Calculated properties

According to DFT (PBEsol), Hf2W2C3 (No. 166) (uniaxially strained by +1.5% along [0001], zero transverse strain) has a density of states within about 0.2 eV of the Fermi level of 0.473 states/eV per atom.

At the DFT-LDA level, an atomically thin sheet of NbMoS2Se2 shows a density of states within about 0.2 eV of the Fermi level of 0.680 states/eV per atom.

At the LDA (VWN) level, PtNiCu2Al4 (Pmmm) shows a density of states within about 0.2 eV of the Fermi level of 0.249 states/eV per atom.

According to revPBE, an atomically thin sheet of CrNbSe4 (both in-plane lattice constants changed by +1.2%) has a density of states within about 0.2 eV of the Fermi level of 0.212 states/eV per atom, a spin polarisation near the Fermi level of 46.64 %, a largest spin moment on one atom of 2.910 μB, an energy relative to the unstrained cell of 1.474 meV/atom and a mean in-plane stress, positive in tension of 0.620 N/m.

At the DFT-LDA level, NbReS4 (No. 187) shows a density of states within about 0.2 eV of the Fermi level of 0.760 states/eV per atom.

At the DFT (PBEsol) level, BiSbO4 (No. 115) (external pressure of 5 GPa) shows a density of states within about 0.2 eV of the Fermi level of 0.182 states/eV per atom.

At the DFT-LDA level, Mo3Al5 (P4/mmm) (+1.5% shear strain between [110] and [001]) shows a density of states within about 0.2 eV of the Fermi level of 0.661 states/eV per atom, an energy relative to the unstrained cell of 0.885 meV/atom and a shear stress of 1.302 GPa.

At the DFT (PBEsol) level, MnFePt (No. 156) (remark: not the ground state; doubtful) shows a density of states within about 0.2 eV of the Fermi level of 1.009 states/eV per atom.

According to DFT (PBEsol), PdPt3 (No. 166) has a density of states within about 0.2 eV of the Fermi level of 1.805 states/eV per atom and a mean Fermi velocity of 3.702 10⁵ m/s.

According to SCAN, LaMoGe3 (No. 194) has a density of states within about 0.2 eV of the Fermi level of 0.330 states/eV per atom.

At the r2SCAN+rVV10 level, Ge2Al2Te5 (P-3m1) (remark: doubtful) shows a density of states within about 0.2 eV of the Fermi level of 0.107 states/eV per atom.

According to RPBE, Cd4SSeTe2 (P4/mmm) has a density of states within about 0.2 eV of the Fermi level of 0.249 states/eV per atom.

At the vdW-DF-cx level, PtCu3Sn4 (No. 10) (ε_biax = -2% in the (010) plane) (remark: doubtful) shows a density of states within about 0.2 eV of the Fermi level of 0.345 states/eV per atom.

At the r2SCAN+rVV10 level, FePd2Pt (No. 47) shows a density of states within about 0.2 eV of the Fermi level of 0.744 states/eV per atom, a mean Fermi velocity of 3.883 10⁵ m/s, a spin polarisation near the Fermi level of -49.16 % and a largest spin moment on one atom of 3.399 μB.

According to WC, B2 TiNi (No. 221) (external pressure of 7.5 GPa) has a density of states within about 0.2 eV of the Fermi level of 1.298 states/eV per atom, a mean Fermi velocity of 3.625 10⁵ m/s and an enthalpy relative to the P-6m2 structure of -271.8 meV/atom.

At the DFT (PBEsol) level, Mn2Ni4CdGa (R-3m) (on the lattice of Mn2Ni4InGa) shows a density of states within about 0.2 eV of the Fermi level of 0.737 states/eV per atom, a spin polarisation near the Fermi level of -37.11 % and a largest spin moment on one atom of 3.387 μB.